* CHCHCHCHCHCH adsorbed on Rh(111): rev-vdW-DF2 nearest-neighbour C_ads–Rh_surf distance 2.04 Å, longest C–C bond in the adsorbed species 1.46 Å
* HCO(ads) on RhAl(110) with Al/Rh termination: rev-vdW-DF2 nearest-neighbour C_ads–Rh_surf distance 1.97 Å, nearest-neighbour C_ads–Al_surf distance 2.50 Å, nearest-neighbour O_ads–Al_surf distance 1.93 Å, d_C–H of the adsorbed species 1.11 Å, d_C–O of the adsorbed species 1.28 Å